Simulation summary

r2SCAN+D3(BJ) gives massicot (OPb) (-1.6% uniaxial strain along [001]) a me* of 0.35 m₀. DFT-r2SCAN gives CoGaLuO4 in Cm, no. 8 (at 12 GPa) a me* of 0.42 m₀. DFT-r2SCAN predicts that tetragonal CaO3Ti (-2.25% uniaxial strain along [001], other dimensions held) (remark: doubtful) has a me* of 0.79 m₀. optB88-vdW gives Ba3ZnN2O in P4/mmm a me* of 0.53 m₀. rVV10 gives C16H20Te2 in P-1 (remark: doubtful: two programs disagree under rVV10) a me* of 2.22 m₀. DFT-PBEsol predicts that Cd2Mg3S6Zn in P-4m2, no. 115 has a me* of 0.20 m₀. r2SCAN+rVV10 predicts that W3MoSe6Te2 in Pmm2 (+4.5% shear strain between [010] and [001]) has a me* of 0.59 m₀. HSE12s predicts that Cd3HgS3Se in Amm2, no. 38 has a me* of 0.13 m₀. rVV10 predicts that C3H20N4O10 in Fmm2, no. 42 (at 3 GPa) has a me* of 0.63 m₀. SOGGA predicts that BaPb4Te5 in Immm, no. 71 (remark: doubtful) has a me* of 0.16 m₀. DFT (LDA) gives rocksalt BaO in Fm-3m, no. 225 (+1.5% shear strain between [001] and [110]) (remark: doubtful) a me* of 0.46 m₀. Experimentally, unstrained BaO (phase not stated) has an electron mass of 0.59 m_e (600 K, Hall mobility). mBEEF predicts that HIOSr in P63mc, no. 186 has a me* of 0.40 m₀. rev-vdW-DF2 predicts that Bi2OSe2 in P4/nmm, no. 129 (at 2 GPa) has a me* of 0.17 m₀. HSE06+D3 gives C20H16Br2 in P-1, no. 2 (at 1.5 GPa) a me* of 1.46 m₀. TASK gives BrCdCl2K in P4/mmm, no. 123 a me* of 0.28 m₀. DFT-PBEsol gives Cd3Pb2S3Se2 in R3m, no. 160 a me* of 0.21 m₀. DFT-HSE06 predicts that O6Sb2Zn in C2/m, no. 12 (at 10 GPa) has a me* of 0.28 m₀. WC gives LiNa2SbSe4 in I-4, no. 82 (remark: doubtful: it relaxed to a cell whose proportions differ from the given one's by over 8%) a me* of 0.71 m₀. DFT-PBEsol predicts that InGa6As7 in R3m (on the lattice of InGa6P7) has a me* of 0.08 m₀. DFT-PBEsol gives Al3GaIn6P10 in Pm, no. 6 (-3% biaxial strain in the (100) plane) a me* of 0.39 m₀. rVV10 gives BC5Cl2MnO5 in Fdd2, no. 43 (at 3 GPa) a me* of 1.91 m₀. SCAN predicts that O4PSc in Cmcm, no. 63 has a me* of 1.33 m₀. DFT-HSE06 predicts that Br3PbRb in R-3c, no. 167 (remark: doubtful: the result may have an error that comes from the set-up or the analysis) has a me* of 0.33 m₀. DFT-r2SCAN gives Cs2AuBi in Cmcm a me* of 0.23 m₀. r2SCAN+rVV10 gives K2O6TiZr in Cm, no. 8 (+1.6% uniaxial strain along [100], other dimensions held) a me* of 1.67 m₀. r2SCAN+D3(BJ) gives C14H14Cl2N2O4Pt in C2/c, no. 15 (at 4.5 GPa) a me* of 3.20 m₀. MVS gives CO2 in Pnma a me* of 0.76 m₀. revTPSS gives H2OSe in Pca21, no. 29 a me* of 0.55 m₀. DFT-r2SCAN gives AlGaIn6N8 in P3m1, no. 156 a me* of 0.08 m₀. DFT-r2SCAN predicts that Bi2LaLi2Na in P-3m1, no. 164 has a me* of 0.43 m₀. rev-vdW-DF2 gives C2ClNO in P-1 a me* of 3.51 m₀. HSE06+D3(BJ) predicts that C5H4Br2OS2 in C2/c (at 1 GPa) (remark: doubtful: the result may have an error that comes from the set-up or the analysis) has a me* of 1.57 m₀.